First-principles data

According to r²SCAN+rVV10, BiIrTe [P21/c] has a number of 5s electrons per tellurium atom in filled states of 1.8, an occupied Te 5s band center relative to the Fermi level of -12.39 eV, a number of 5p electrons per tellurium atom in filled states of 4.1 and an occupied Te 5p band center relative to the Fermi level of -4.25 eV.
At the r²SCAN+rVV10 level, LaBi3S6 [#11] shows a number of 3p electrons per sulfur atom in filled states of 4.7 and a S 3p-band center vs. VBM (occupied states) of -2.21 eV.
At the DFT-r2SCAN level, CmIO5 [#15] shows an occupation number n_6d per Cm atom of 1.1, a center of gravity of occupied Cm 6d states relative to the valence band edge Ev of -3.53 eV, an occupation number n_5f per Cm atom of 7.1, a center of gravity of occupied Cm 5f states relative to the valence band edge Ev of -0.73 eV, a number of 5p electrons per iodine atom in filled states of 1.4 and an I 5p-band center vs. VBM (occupied states) of -6.81 eV.
At the DFT-r2SCAN level, Mg2Ag3Au4 [#12] shows a number of 4d electrons per silver atom in filled states of 9.9, an occupied Ag 4d band center relative to the Fermi level of -4.95 eV, a number of 5d electrons per gold atom in filled states of 9.8 and an occupied Au 5d band center relative to the Fermi level of -4.71 eV.